Simulation summary

Formula & Space group & Theory & Result \\
\hline
Ga2Al3P3As2 & Imm2 & RS-DDH & calculated bandgap energy 2.12 eV \\
orthorhombic TaWAs$_{2}$ & Imm2 & GGA-PBEsol & E$_{form}$ -0.26 eV per atom \\